DFT results

With HSE06+D3, we obtain for NbWS<sub>3</sub>Cl in P3m1 a total magnetic moment per atom of 0.0 μB per atom.